[RPBE//r2SCAN+rVV10] Si(100)-(2×1), with one H on each dimer atom, etch step (*Si)2(*SiH)SiF + HF(g) → (*Si)2SiF2 + *SiH2 (HF breaking the Si-Si dimer bond; biaxially strained by -2%), 1.14 nm² cell (remark: not checked against measurements): adsorption energy before reaction (negative if bound) = -0.05 eV, reaction energy (from the separated reactants to the product) = -0.87 eV